DFT results

| Formula | System | Method | Remark | Minimum segregation energy over all sites, relative to a substitutional site in bulk CuAl2 (negative if bound) [eV] |
|---|---|---|---|---|
| Sn occupying an Al site at the coincidence-site-lattice Σ5 (310)[001] symmetric tilt boundary in θ-CuAl2 | one solute atom per 0.91 nm² | RPBE | not checked against measurements | -0.26 |
| S substituting for Cu at the metastable form of the coincidence interface of Al-terminated θ-CuAl2(001) with N-terminated WC-type TaN(0001) | one solute atom per 1.08 nm², matched at 3:15 surface cells, rotated by 15°, TaN strained by 0.1% and -3.7% | r2SCAN | not checked against measurements; an idealized interface, with no sites tried inside the TaN; the clean interface may be only metastable; a lower structure may exist; the solute relaxes over 1 Å off that site | -1.73 |